otherwise clean Si0.75Ge0.25(001)-2×1, band of the bend of SiH bonded to three Si (mixed with the bend of SiH bonded to Ge and two Si; 2 modes per cell) at the reacting site before the step H* + H* → H2(g) (at the two atoms of one dimer (Si-H and Si-H)), 2.4 nm² cell | PBEsol (remark: not checked against measurements; rough, from few k-points) | in-plane IR intensity per cell (x + y) 1100 km/mol
α-cristobalite SiO2(101) with 4.9 single silanols per nm², band of the Si-O stretch of OH bonded to Si (mixed with the motion of the slab's own bonds; the higher in wavenumber of 2 such; 3 modes per cell) at the reacting site after the step O-MoCl4* + BEt3 → O-MoEtCl3* + BEt2Cl (earlier: MoCl5 binds at O-H and loses Cl as HCl), 1.6 nm² cell | PBEsol (remark: not checked against measurements; the product may have lower forms) | integrated IR absorption intensity per cell, polarised along the surface normal 28 km/mol
uncovered (110) face of molybdenum, band of the C-H stretch of CH3 bonded to N (the lower in wavenumber of 2 such; 2 modes per cell) at the reacting site before the step NMe2* + H* → HNMe2 (earlier: HNMe2 dissociates at a bond to H), cell area 1.1 nm² | r2SCAN+rVV10 (remark: not checked against measurements) | integrated IR absorption intensity per cell, polarised along the surface normal 12 km/mol
Ir(111)-(2×2)-O (fcc hollow, 1/4 ML), band of the C-C stretch of CH bonded to two C and Ru (mixed with the bend of CH bonded to two C and Ru; the 4th highest in wavenumber of 4 such; one mode per cell) at the reacting site after the step Ru(EtCp)2 → C14H17Ru* + H* (Ru(EtCp)2 dissociates at a C-H bond of an ethyl's CH3), cell area 1.0 nm² | PBEsol (remark: not checked against measurements; the product may have lower forms) | integrated IR absorption intensity per cell, polarised along the surface normal 1.4 km/mol
hydroxylated monoclinic HfO2(-111), with 2.3 terminal OH and 2.3 bridging OH per nm², band of the O-H stretch of OH bonded to Hf (one mode per cell) at the reacting site before the step O-H* + Ru(EtCp)(dmpd) → O-Ru(EtCp)* + Hdmpd (dmpd = 2,4-dimethylpentadienyl), 1.3 nm² cell | PBEsol (remark: not checked against measurements) | integrated IR absorption intensity per cell, polarised along the surface normal 10 km/mol
H-terminated Si(111) (one H per surface Si atom), band of the symmetric C-H stretch of CH3 bonded to C (3 modes per cell) at the reacting site after the step Si-H* + Hf(NEtMe)4 → Si-Hf(NEtMe)3* + HNEtMe, cell area 1.2 nm² | PBEsol (remark: not checked against measurements; the product may have lower forms) | integrated IR absorption intensity per cell, polarised along the surface normal 0.4 km/mol
a-InGaZnO$_4$ with 6.9 surface OH sites per nm², band of the bend of OH bonded to Ga and In (one mode per cell) at the reacting site before the step O-H* + SiH3(NiPr2) → O-SiH3* + HNiPr2, cell area 1.2 nm² | rev-vdW-DF2 (remark: not checked against measurements; one small patch, and a learned potential made the glass) | integrated IR absorption intensity per cell, polarised along the surface normal 5.9 km/mol
AlN(10-10), with one OH on each top Al and one H on each top N, band of the Al-O stretch of O bonded to Al and Hf (mixed with the Hf-O stretch of O bonded to Al and Hf; one mode per cell) at the reacting site after the step O-H* + HfCl4 → O-HfCl3* + HCl, 0.9 nm² cell | HSE06-D3(BJ) (remark: not checked against measurements; this method's intensities are noisy here, and weak ones by twofold or more; the product may have lower forms) | integrated IR absorption intensity per cell, polarised along the surface normal 190 km/mol
2×1-reconstructed (100) face of germanium with each row consisting of identically oriented SH–Ge–Ge–H dimers, band of the antisymmetric Hf-Cl stretch of Cl bonded to Hf (one mode per cell) at the reacting site after the step S-H* + HfCl4 → S-HfCl3* + HCl, cell area 1.3 nm² | PBEsol (remark: not checked against measurements; the product may have lower forms; rough, from few k-points) | in-plane IR intensity per cell (x + y) 190 km/mol
uncovered (110) face of tungsten, band of the wag of CH2 bonded to C and Ru (2 modes per cell) at the reacting site after the step Ru(dmbd)(CO)3 → Ru(dmbd)(CO)2* + CO* (dmbd = 2,3-dimethylbutadiene), cell area 1.1 nm² | rev-vdW-DF2 (remark: not checked against measurements; the product may have lower forms) | integrated IR absorption intensity per cell, polarised along the surface normal 0.1 km/mol
4H-SiC(0001) with 1 ML of OH atop the surface Si atoms, band of the O-H stretch of hydrogen-bonded OH bonded to Si (the highest in wavenumber of 3 such; 3 modes per cell) at the reacting site after the step O-H* + HfCl4 → O-HfCl3* + HCl, cell area 1.0 nm² | PBEsol (remark: not checked against measurements; an idealized termination; the product may have lower forms) | integrated IR absorption intensity per cell, polarised along the surface normal 11 km/mol
uncovered (110) face of tantalum, band of the bend of CH bonded to two C and Ta (mixed with the C-C stretch of CH bonded to two C and Ta; bend of CH bonded to two C and two Ta; the higher in wavenumber of 2 such; one mode per cell) at the reacting site after the step RuCp2 → Ru(C5H5)* + C5H5*, cell area 1.2 nm² | r2SCAN+rVV10 (remark: not checked against measurements; the product may have lower forms) | integrated IR absorption intensity per cell, polarised along the surface normal 0.0 km/mol
bare Ru(0001), band of the symmetric C-H stretch of CH3 bonded to three Ru (one mode per cell) at the reacting site after the step NMe2* → NMe* + CH3* (earlier: NMe2 is adsorbed alone), 1.0 nm² cell | rev-vdW-DF2 (remark: not checked against measurements; the product may have lower forms) | integrated IR absorption intensity per cell, polarised along the surface normal 0.0 km/mol
(0001) surface of β-Si$_3$N$_4$ bearing 6.0 NH$_2$ and 6.0 NH per square nanometer, band of the N-H stretch of weakly hydrogen-bonded NH bonded to two Si (one mode per cell) at the reacting site after the step N-H* + Ru(EtCp)(dmpd) → N-Ru(EtCp)* + Hdmpd (dmpd = 2,4-dimethylpentadienyl), cell area 1.5 nm² | PBEsol (remark: not checked against measurements; the product may have lower forms; rough, from few k-points) | in-plane IR intensity per cell (x + y) 330 km/mol
uncovered (111) face of rhodium, band of the up-and-down vibration of H bonded to three Rh (one mode per cell) at the reacting site before the step Cl* + H* → HCl (earlier: HCl dissociates at a bond to H), cell area 1.0 nm² | rev-vdW-DF2 (remark: not checked against measurements) | integrated IR absorption intensity per cell, polarised along the surface normal 0.1 km/mol
2×1 reconstruction of clean Si$_{0.5}$Ge$_{0.5}$(001), band of the rock of CH3 bonded to Si (mixed with the wag of SiH2 bonded to C and Si; 2 modes per cell) at the reacting site after the step SiH3CH3(g) → SiH2CH3* + H* (at the two atoms of one dimer (bare Si and bare Si)), cell area 2.5 nm² | PBEsol (remark: not checked against measurements; the product may have lower forms; rough, from few k-points) | in-plane IR intensity per cell (x + y) 180 km/mol